Simulation summary

formula & case & theory & remark & result \\
\hline
bare W(110) & MoCl5 adsorbed on a full inhibitor layer of imidazole (bound by imidazole → C3H3N2* + ½ H2; 6.1 per nm²), 1.48 nm² cell, gas at 10 Pa & transition-state theory on r²SCAN+rVV10 & not checked against measurements; each molecule is taken to wait as the bound ion; the adsorbed precursor is ionized, so this holds only at about one per cell; with estimated vibrations & log10 of the equilibrium fractional coverage of the molecular (non-dissociated) precursor state at 400 °C, ignoring its reactions 0.0 \\
non-crystalline HfO$_{2}$ with an areal fluorine density of 6.7 atoms nm⁻² & tricarbonyl(trimethylenemethane)ruthenium adsorbed on a full inhibitor layer of butanethiol (bound by BuSH + F* → C4H9S* + HF; 4.2 per nm²), slab cell with a surface area of 1.19 nm² & optB88-vdW//r²SCAN+rVV10 & not checked against measurements; one patch of a glass that a learned potential made; the slab has a lower form & E$_{ads}$ of the molecule (negative = bound) -0.88 eV \\
amorphous Si$_{3}$N$_{4}$ with 4.3 NH$_{2}$ and 4.3 NH per 100 Å² of surface & bis(ethylcyclopentadienyl)ruthenium adsorbed on a full inhibitor layer of pinacolborane (bound by HBpin + H* → BC6H12O2* + H2; 1.7 per nm²), less one molecule per cell,, slab cell with a surface area of 1.16 nm² & r²SCAN+rVV10 & one patch of a glass that a learned potential made; the slab has a lower form & closest H···Si contact, H of the molecule to Si of the surface 2.90 Å; vertical distance of the precursor's Ru above the undisturbed layer's highest heavy atom -0.9 Å; adsorbate net charge from Bader analysis -0.01 e \\
H-passivated Ge(100)-2×1 with each dimer atom bonded to one H & reaction Ge-H* + HfCl4 → Ge-Cl* + HfHCl3, 1.28 nm² slab cell, gas phase at 10 Pa & transition-state theory on ωB97M-V//r²SCAN+rVV10 & r2SCAN+rVV10 missed its lab check on sticking probabilities & Arrhenius activation energy referenced to the adsorbed state at 250 °C 1.37 eV; log k (base 10, k in s⁻¹) for the surface reaction from the adsorbed state at 250 °C -1.0; log10 of the reverse rate constant in s⁻¹ at 250 °C 9.6; log10 of the reaction probability per surface collision at 250 °C -11.9 \\
disordered RuO$_{2}$ layer on Ru(0001), with 3.8 OH per nm² (a model of ruthenium's native oxide) & reaction Ru(tmm)(CO)3 → Ru(tmm)(CO)2* + CO (Ru(tmm)(CO)3 = tricarbonyl(trimethylenemethane)ruthenium) at a full inhibitor layer of 3-hexyne (bound by hexyne → C6H10*; 0.6 per nm²), 1.57 nm² slab cell, gas phase at 10 Pa & transition-state theory on rev-vdW-DF2//r²SCAN+rVV10 & not checked against measurements; a spectator ligand has slipped on or left its metal; from a constrained structure, not a true saddle; its electronic state is in doubt; one patch of a glass that a learned potential made; the true top may be higher; with estimated vibrations & log10(r$_{net}$ / s⁻¹) per site at 150 °C, competing reactions neglected -10.8; log10(r$_{net}$ / s⁻¹) per site at 250 °C, competing reactions neglected -8.9; log10(r$_{net}$ / s⁻¹) per site at 350 °C, competing reactions neglected -7.6 \\
clean TiN(100) surface & reaction Si2Cl6 → Si(SiCl3)Cl2* + Cl* at a full inhibitor layer of aniline (bound by aniline → C6H6N* + ½ H2; 4.5 per nm²), 1.78 nm² slab cell, gas phase at 10 Pa & transition-state theory on r²SCAN+rVV10 & not checked against measurements; from a constrained structure, not a true saddle; its electronic state is in doubt; the top may be a constrained point on the way into the layer; with estimated vibrations & log10(A / s⁻¹) for the reaction from the adsorbed state at 400 °C 11.8; log k (base 10, k in s⁻¹) for the surface reaction from the adsorbed state at 400 °C -3.2 \\
bare NiAl(110) & reaction Hf(OtBu)4 → C16H35HfO4* + H* (by C-H scission; Hf(OtBu)4 = tetrakis(tert-butoxo)hafnium), 0.92 nm² cell & r²SCAN+rVV10 & crowded by its periodic images & Bader charge of the reacting C atom at the transition state -0.19 e; Bader charge of the reacting H atom at the transition state -0.19 e \\
Si(100)-(2×1), with one H on each dimer atom, carrying the product of Mo(C6H6)2 → Mo(C6H6)* + C6H6 & H2 adsorbed, slab cell with a surface area of 1.18 nm² & optB88-vdW//r²SCAN+rVV10 & not checked against measurements; a bond of the adsorbed molecule is much longer than in the gas; the precursor's own reaction is doubtful & E$_{ads}$ of the molecule (negative = bound) -0.66 eV \\
clean Ru(0001) & bis(hexafluoroacetylacetonato)copper adsorbed on a full inhibitor layer of (dimethylamino)trimethylsilane (bound by SiMe3(NMe2) → SiC5H14N* + ½ H2; 1.9 per nm²), less one molecule per cell,, slab cell with a surface area of 1.57 nm² & transition-state theory on rev-vdW-DF2//r²SCAN+rVV10 & not checked against measurements; with estimated vibrations & Arrhenius activation energy for molecular desorption (250 °C) 3.15 eV; base-10 logarithm of the rate constant for desorption of the intact molecule in s⁻¹ at 150 °C -16.2; base-10 logarithm of the rate constant for desorption of the intact molecule in s⁻¹ at 250 °C -9.0; base-10 logarithm of the rate constant for desorption of the intact molecule in s⁻¹ at 350 °C -4.1 \\
Si0.5Ge0.5(100), with OH on each dimer's Si and H on its Ge, on alternate sides of the row & reaction O-[C3H9Si]* + MoCl5 → O-MoCl4* + [C3H9Si]Cl at a full inhibitor layer of (dimethylamino)trimethylsilane (bound by SiMe3(NMe2) + H* → SiC3H9* + C2H7N; 3.3 per nm²), less one molecule per cell,, 1.22 nm² cell, gas at 10 Pa & transition-state theory on HSE06-D3(BJ)//r²SCAN+rVV10 & not checked against measurements; an electron may have moved between the precursor and the surface; its electronic state is in doubt; one random arrangement of the alloy; with estimated vibrations & log k (base 10, k in s⁻¹) for the surface reaction from the adsorbed state at 400 °C -5.1 \\
clean Cu(111) & (cyclopentadienyl)tris(dimethylamido)hafnium adsorbed on a full inhibitor layer of (dimethylamino)dimethyl(octyl)silane (bound by SiMe2(nOct)(NMe2) → SiC12H28N* + ½ H2; 1.3 per nm²), less one molecule per cell,, slab cell with a surface area of 1.48 nm² & r²SCAN+rVV10 & not checked against measurements & E$_{ads}$ of the molecule (negative = bound) -1.43 eV \\
amorphous Al$_{2}$O$_{3}$ surface with an OH density of 7.2 nm⁻² & reaction O-H* + MoO2Cl2 → O-MoO2Cl* + HCl at a full inhibitor layer of pinacolborane (bound by HBpin + H* → BC6H12O2* + H2; 2.7 per nm²), slab cell with a surface area of 1.11 nm² & HSE06-D3(BJ)//r²SCAN+rVV10 & not checked against measurements; from a constrained structure, not a true saddle; one patch of a glass that a learned potential made; the slab has a lower form & transition-state level, with the zero of energy at the separated reactants 0.36 eV; E$_{TS}$ − E$_{IS}$, with the adsorbed state as initial state (IS) 1.08 eV \\
4H-SiC(0001), with one H on each top Si atom & tricarbonyl(trimethylenemethane)ruthenium adsorbed, 0.98 nm² cell, gas at 10 Pa & transition-state theory on ωB97M-V//r²SCAN+rVV10 & not checked against measurements; on the hexagonally stacked one of this polytype's two terraces & log10 of the equilibrium fractional coverage of the molecular (non-dissociated) precursor state at 250 °C, ignoring its reactions -9.6 \\
hydroxylated monoclinic ZrO2(-111), with 4.5 bridging OH per nm², carrying the product of O-H* + Ru(EtCp)(dmpd) → O-Ru(EtCp)* + Hdmpd & reaction Ru(EtCp)* + H2 → RuH(EtCp)* + H* (with that H on an atom that held the fragment), 1.33 nm² cell, gas at 10 Pa & transition-state theory on rev-vdW-DF2//r²SCAN+rVV10 & not checked against measurements; a barrierless path may exist; the reference surface relaxed to a lower form; the surface rearranged as it relaxed; with estimated vibrations & log10 of the reverse rate constant in s⁻¹ at 250 °C 5.1 \\
amorphous WO3 with 4.1 OH per nm² (a model of tungsten's native oxide) & reaction C5H13O3Si* + H2O → C5H14O3Si + OH* at a full inhibitor layer of trimethoxy(propyl)silane (bound by Si(nPr)(OMe)3 + H* → SiC5H13O2* + CH4O; 2.0 per nm²), 1.46 nm² cell & r²SCAN+rVV10 & one patch of a glass that a learned potential made & d$_{TS}$(H–O) of the bond formed in the reaction 1.17 Å; d$_{TS}$(O–W) of the bond formed in the reaction 2.04 Å; O–H separation at the saddle point for the bond that breaks 1.19 Å; minimum possible magnitude of the transition state's imaginary frequency 520 1/cm \\
clean Pt(111) & (1,3-cyclohexadiene)(p-cymene)ruthenium adsorbed, slab cell with a surface area of 1.07 nm² & r²SCAN+rVV10 & crowded by its periodic images; its electronic state is in doubt; the adsorbed molecule has a nearly broken bond & Δμ$_{z}$ of the cell on adsorption, with z along the outward normal and positive meaning positive end outward 1.22 e Å; change in work function upon adsorption -2.08 eV; ΔE$_{ZPE}$ of adsorption -0.11 eV; ΔS$_{ads}$^harm at 250 °C, 1 bar -240 J/(mol K) \\
clean Co(0001) & reaction Ru(PhEt)(Et-chd) → Ru(PhEt)* + Et-chd* (Ru(PhEt)(Et-chd) = (1-ethyl-1,4-cyclohexadiene)(ethylbenzene)ruthenium), slab cell with a surface area of 1.47 nm² & RPBE//r²SCAN+rVV10 & not checked against measurements & reaction energy from the separated reactants to the adsorbed products, with the surface annealed -0.31 eV \\
clean Mo(110) & reaction InCp → In* + C5H5* (InCp = (cyclopentadienyl)indium) at a full inhibitor layer of (dimethylamino)trimethylsilane (bound by SiMe3(NMe2) → SiC5H14N* + ½ H2; 2.0 per nm²), 1.54 nm² slab cell, gas phase at 10 Pa & transition-state theory on rev-vdW-DF2//r²SCAN+rVV10 & not checked against measurements; a higher saddle may lie on the way; from a constrained structure, not a true saddle; the inhibitors move aside, over an unknown barrier; the top may be a constrained point on the way into the layer; with estimated vibrations & log k (base 10, k in s⁻¹) for the surface reaction from the adsorbed state at 250 °C 5.9 \\
amorphous SiO$_{2}$ surface with an OH density of 4.1 nm⁻² & reaction O-H* + Ru(EtCp)(NC4H4) → O-Ru(EtCp)* + pyrrole (Ru(EtCp)(NC4H4) = (ethylcyclopentadienyl)(pyrrolyl)ruthenium) at a full inhibitor layer of (dimethylamino)trimethylsilane (bound by SiMe3(NMe2) + H* → SiC3H9* + C2H7N; 2.8 per nm²), less one molecule per cell,, slab cell with a surface area of 1.45 nm² & rev-vdW-DF2//r²SCAN+rVV10 & not checked against measurements; from a constrained structure, not a true saddle; one patch of a glass that a learned potential made; the slab has a lower form; the top may be a constrained point on the way into the layer & transition-state level, with the zero of energy at the separated reactants 0.49 eV; E$_{TS}$ − E$_{IS}$, with the adsorbed state as initial state (IS) 1.13 eV; shift of the transition-state energy by the inhibitor, inhibited less uninhibited surface, each at its best site 0.90 eV \\
amorphous MoO$_{3}$ surface bearing 4.1 OH groups per square nanometer, a model of the native oxide on Mo metal & reaction Ru(tmm)(CO)3 → Ru(tmm)(CO)2* + CO (Ru(tmm)(CO)3 = tricarbonyl(trimethylenemethane)ruthenium) at a full inhibitor layer of butanethiol (bound by BuSH + OH* → C4H9S* + H2O; 4.1 per nm²), less one molecule per cell,, 1.46 nm² slab cell, gas phase at 10 Pa & transition-state theory on HSE06-D3(BJ)//r²SCAN+rVV10 & not checked against measurements; from a constrained structure, not a true saddle; one patch of a glass that a learned potential made; with estimated vibrations & log10(r$_{net}$ / s⁻¹) per site at 150 °C, competing reactions neglected -18.9; log10(r$_{net}$ / s⁻¹) per site at 250 °C, competing reactions neglected -15.2; log10(r$_{net}$ / s⁻¹) per site at 350 °C, competing reactions neglected -12.7 \\
bare Rh(111) & reaction MoCl5 → MoCl4* + Cl* at a full inhibitor layer of (dimethylamino)trimethylsilane (bound by SiMe3(NMe2) → SiC5H14N* + ½ H2; 2.0 per nm²), less one molecule per cell,, 0.99 nm² cell, gas at 10 Pa & transition-state theory on rev-vdW-DF2//r²SCAN+rVV10 & not checked against measurements; its electronic state is in doubt; r2SCAN+rVV10's magnetism here may be an artefact; with estimated vibrations & log10(r$_{net}$ / s⁻¹) per site at 250 °C, competing reactions neglected 4.1; log10(r$_{net}$ / s⁻¹) per site at 400 °C, competing reactions neglected 4.1; log10(r$_{net}$ / s⁻¹) per site at 550 °C, competing reactions neglected 4.0 \\